tetragonal Fe4Ge2IrPd in P-4m2, No. 115 was studied in HSE (remark: doubtful: it relaxed to a cell whose proportions differ from the given one's by over 8%), where its atomic volume equals 13.3 Å3/atom.
Within GFN1-xTB (tight binding), tetragonal BeCu2I4 in I-42m, No. 121 is found to have a Θ_D (elastic) of 179.1 K.
Within r²SCAN, NiBiNO in P4/nmm (at 12 GPa) is found to have an atomic volume of 12.3 Å3/atom.
Within GGA-PBEsol, monoclinic Mn2Ta5 in C2/m, No. 12 is found to have a lowest optical-branch frequency at the BZ center (negative for an imaginary mode) of 92.55 cm-1.
CrFe3Te4 in P-43m (-2% biaxial strain in the (001) plane) was studied in r²SCAN (remark: doubtful), where its atomic volume equals 24.8 Å3/atom.
trigonal AuIn2Pd in P-3m1, No. 164 was studied in MACE-MPA-0 (machine-learned potential), where its elastic stiffness c44 equals 30.31 GPa and its Poisson's ratio (Hill) equals 0.412.
LaSrZn2Sn2 in P-3m1 was studied in HSE, where its density of states within about 0.2 eV of the Fermi energy equals 0.307 states/eV per atom.
Within MACE-MPA-0+D3(BJ) (machine-learned potential), orthorhombic AgLiSc2Se4 in Ima2, No. 46 is found to have an enthalpy of formation of -1.36 eV atom⁻¹.
Within BEEF-vdW, tetragonal C4Fe4U in I4/m, No. 87 (remark: doubtful: it includes the strain energy of another functional's geometry) is found to have an enthalpy of formation of 0.02 eV atom⁻¹.
Within SevenNet-l3i5 (machine-learned potential), tetragonal Al4Fe5Mn in P4/mmm, No. 123 is found to have an enthalpy of formation of -0.31 eV atom⁻¹.
Within LAK, monoclinic Au3Ni4 in C2/m, No. 12 (remark: doubtful: it includes the strain energy of another functional's geometry) is found to have an enthalpy of formation of 0.17 eV atom⁻¹.
monoclinic ReS6V2 in Cm, No. 8 (lattice fixed to that of Ta2ReS6) was studied in rVV10, where its density of states within about 0.2 eV of the Fermi energy equals 0.490 states/eV per atom, its G_Hill equals 25.40 GPa, its E_VRH equals 60.87 GPa and its Poisson's ratio (Hill) equals 0.198.
cubic BiO6RaSbSr in F-43m, No. 216 was studied in HSE, where its calculated density equals 7.853 g cm⁻³, its mean nearest-neighbour (NN) spacing equals 2.227 Å, its unit cell dimension a equals 8.555 Å and its average Ra-site bond length (12 nearest neighbors) equals 3.029 Å.
monoclinic Br4C6O6Ru2 in C2/m, No. 12 (at 2 GPa) was studied in r2SCAN+D3(BJ), where its atomic volume equals 17.3 Å3/atom.
Within GGA-PBEsol, trigonal PPd2Te3 in P-3m1, No. 164 (lattice fixed to that of Pd2AsTe3) is found to have a density of states within about 0.4 eV of the Fermi energy of 0.416 states/eV per atom.
Within TPSSh, tetragonal ordered Hg0.2Cd0.8Se in I-4, No. 82 is found to have a computed band gap E_g of 1.04 eV.